First-principles data

1. NbWS4 (P-6m2), neutral W-on-Nb antisite, 24-atom cell, from the pure elements: GGA-PBE (remark: doubtful: it includes the strain energy of another functional's geometry) E_f 0.4 eV
2. InGaSeTe (#156), 2D slab, 1 layer thick: PBE+D3 calculated band gap E_g 1.8 eV
3. LaInO3 (#167): PBE+D3 calculated band gap E_g 3.1 eV
4. Ge3SiO8 (P2/m): r²SCAN cell volume per atom 9 A^3/atom
5. (100)-oriented WGeSi surface (#107), slab thickness = 9.8 Å: SevenNet-l3i5 (machine-learned potential) surface formation energy 2.2 J/m^2
6. (11-20)-oriented wurtzite InSb surface, slab thickness = 6.9 Å: HSE03 electron affinity 4.1 eV; vs measured: InSb (zincblende, F-43m): electron affinity = 4.59 eV (298 K)
7. (001)-oriented rutile WO2 surface (#136), slab thickness = 8.0 Å: GGA-PBEsol electronic density of states near the Fermi level (within about 0.2 eV) 0.478 states/eV per atom
8. (0001)-oriented SnO2 surface (#154), slab thickness = 6.3 Å: MS2 electron affinity 6.3 eV; vs measured: SnO2 (P42/mnm): electron affinity = 4.5 eV